Computed values

Ge2Si5C [Pmm2], +3.6% shear strain between [010] and [001] by DFT (PBEsol) => average nearest-neighbour interatomic distance 2.157 Å, min. Si–1NN distance 1.914 Å, first-shell Si bond distance (max.) 2.445 Å
ZrSnS4 [P-3m1], on the lattice of TiSnS4 by PBE+D3(BJ) => average nearest-neighbour interatomic distance 2.538 Å, mean bond length between the Zr site and its 6 nearest neighbours 2.533 Å
IrPtSi2 [Pmn21], +1.5% shear strain between [010] and [100] by DFT (PBEsol) => average nearest-neighbour interatomic distance 2.401 Å, min. Pt–1NN distance 2.402 Å, first-shell Pt bond distance (max.) 2.982 Å
BaSrMg4Sb4 [P-3m1], on the lattice of BaSrMg4Bi4 by DFT (PBE) => average nearest-neighbour interatomic distance 3.074 Å, mean bond length between the Sb site and its 4 nearest neighbours 2.959 Å
HfTaSe4, free-standing 2D crystal, -1.5% biaxial strain in its plane by DFT (PBE) => average nearest-neighbour interatomic distance 2.620 Å, z_max − z_min of the atomic positions 3.303 Å, min. Hf–1NN distance 2.659 Å, first-shell Hf bond distance (max.) 2.662 Å
Ga4Te2SeS, free-standing 2D crystal, -1.2% biaxial strain in its plane by DFT-LDA => average nearest-neighbour interatomic distance 2.433 Å, z_max − z_min of the atomic positions 5.170 Å, min. Te–1NN distance 2.592 Å, first-shell Te bond distance (max.) 2.621 Å
Sn3Si2 [Cm], -3% biaxial strain in the (001) plane, other dimensions held by r2SCAN meta-GGA => average nearest-neighbour interatomic distance 2.484 Å, min. Sn–1NN distance 2.527 Å, first-shell Sn bond distance (max.) 2.797 Å
cubic RbZnF3, +2.25% shear strain between [110] and [001] by DFT (PBEsol) => average nearest-neighbour interatomic distance 2.221 Å, min. F–1NN distance 2.055 Å, first-shell F bond distance (max.) 2.055 Å
Nb3Se4S2, free-standing 2D crystal by DFT (PBEsol) => average nearest-neighbour interatomic distance 2.511 Å, z_max − z_min of the atomic positions 3.378 Å, lattice constant a 5.860 Å, b-axis lattice constant 10.15 Å, mean bond length between the Nb site and its 6 nearest neighbours 2.544 Å
MnCl2 [C2/m], +2.4% biaxial strain in the (001) plane, other dimensions held by rev-vdW-DF2 => average nearest-neighbour interatomic distance 2.545 Å, min. Cl–1NN distance 2.545 Å, first-shell Cl bond distance (max.) 2.552 Å
WMo3O12, free-standing 2D crystal, -1% biaxial strain in its plane by r2SCAN meta-GGA => average nearest-neighbour interatomic distance 1.765 Å, z_max − z_min of the atomic positions 6.401 Å, min. Mo–1NN distance 1.666 Å, first-shell Mo bond distance (max.) 2.081 Å
HfTi3C3N [R3m], -1.5% biaxial strain in the (0001) plane, other dimensions held by DFT (PBEsol) => average nearest-neighbour interatomic distance 2.139 Å, min. Hf–1NN distance 2.190 Å, first-shell Hf bond distance (max.) 2.219 Å
Hf4Se7Te [Pm], +3% biaxial strain in the (001) plane, other dimensions held by PBE+D3(BJ) => average nearest-neighbour interatomic distance 2.702 Å, min. Se–1NN distance 2.668 Å, first-shell Se bond distance (max.) 2.699 Å
GaAl5PAs5 [P3m1], -2.25% biaxial strain in the (0001) plane, other dimensions held by DFT (PBE) => average nearest-neighbour interatomic distance 2.587 Å, min. P–1NN distance 2.539 Å, first-shell P bond distance (max.) 2.545 Å
CoMnBr4, free-standing 2D crystal by DFT (PBEsol) => average nearest-neighbour interatomic distance 2.566 Å, z_max − z_min of the atomic positions 2.998 Å, lattice constant a 3.673 Å, b-axis lattice constant 6.401 Å, mean bond length between the Mn site and its 6 nearest neighbours 2.623 Å
Ca2InGe [Fmmm], on the lattice of Ca2CdGe by DFT (PBE) => average nearest-neighbour interatomic distance 3.127 Å, mean bond length between the In site and its 10 nearest neighbours 3.214 Å
Cr3Co3Ir2 [P-6m2], +1.6% biaxial strain in the (0001) plane, other dimensions held by DFT-LDA => average nearest-neighbour interatomic distance 2.480 Å, min. Co–1NN distance 2.465 Å, first-shell Co bond distance (max.) 2.655 Å
YPt5 [P6/mmm], on the lattice of YRh5 by DFT (PBEsol) => average nearest-neighbour interatomic distance 2.650 Å, average distance from the Pt site to its first coordination shell 2.592 Å
Bi4TeSe3 [R-3m], +2% biaxial strain in the (0001) plane, other dimensions held by DFT (PBEsol) => average nearest-neighbour interatomic distance 3.095 Å, min. Te–1NN distance 3.234 Å, first-shell Te bond distance (max.) 3.234 Å
CuCo7O8 [R-3m], on the lattice of LiCo7O8 by DFT (PBE) => average nearest-neighbour interatomic distance 2.037 Å, mean bond length between the Cu site and its 6 nearest neighbours 2.239 Å
AuGaSSe, free-standing 2D crystal by DFT-LDA => average nearest-neighbour interatomic distance 2.415 Å, z_max − z_min of the atomic positions 4.623 Å, lattice constant a 3.734 Å, mean bond length between the Au site and its 4 nearest neighbours 2.452 Å
InS, free-standing 2D crystal, on the lattice of InSe by DFT (PBE) => average nearest-neighbour interatomic distance 2.595 Å, z_max − z_min of the atomic positions 5.003 Å, mean bond length between the S site and its 3 nearest neighbours 2.595 Å
MoTaAs3 [C2/m], +1% uniaxial strain along [100], other dimensions held by DFT (PBE) => average nearest-neighbour interatomic distance 2.566 Å, min. Mo–1NN distance 2.542 Å, first-shell Mo bond distance (max.) 2.623 Å
GeSiN2O [Cm], -2.25% biaxial strain in the (100) plane, other dimensions held by DFT (PBEsol) => average nearest-neighbour interatomic distance 1.698 Å, min. Ge–1NN distance 1.766 Å, first-shell Ge bond distance (max.) 1.835 Å
CsCl-type MgPd [Pm-3m], +3% uniaxial strain along [001], other dimensions held by r2SCAN meta-GGA => average nearest-neighbour interatomic distance 2.760 Å, min. Pd–1NN distance 2.760 Å, first-shell Pd bond distance (max.) 2.760 Å
SnGeSi2O8 [P2/m], +3% uniaxial strain along [010], other dimensions held by DFT (PBE) => average nearest-neighbour interatomic distance 1.857 Å, min. Sn–1NN distance 2.040 Å, first-shell Sn bond distance (max.) 2.112 Å
Cu2PN2Br [P-6m2], on the lattice of Cu2VN2Br by DFT-LDA => average nearest-neighbour interatomic distance 2.087 Å, mean bond length between the P site and its 6 nearest neighbours 2.075 Å
SnSeTe, free-standing 2D crystal by DFT-LDA => average nearest-neighbour interatomic distance 2.839 Å, z_max − z_min of the atomic positions 4.030 Å, lattice constant a 3.631 Å, mean bond length between the Sn site and its 6 nearest neighbours 2.918 Å
GeP, free-standing 2D crystal, +1% biaxial strain in its plane by r2SCAN meta-GGA => average nearest-neighbour interatomic distance 2.347 Å, z_max − z_min of the atomic positions 4.854 Å, min. P–1NN distance 2.337 Å, first-shell P bond distance (max.) 2.381 Å
Nb7Co6 [R-3m], +1.5% biaxial strain in the (0001) plane, other dimensions held by DFT (PBE) => average nearest-neighbour interatomic distance 2.565 Å, min. Co–1NN distance 2.459 Å, first-shell Co bond distance (max.) 3.048 Å
NbTaSi2 [Pmm2], -3% uniaxial strain along [001], other dimensions held by DFT (PBEsol) => average nearest-neighbour interatomic distance 2.629 Å, min. Ta–1NN distance 2.628 Å, first-shell Ta bond distance (max.) 3.237 Å
Ga4PAs3 [P-43m], on the lattice of In4PAs3 by r2SCAN meta-GGA => average nearest-neighbour interatomic distance 2.601 Å, mean bond length between the Ga site and its 4 nearest neighbours 2.623 Å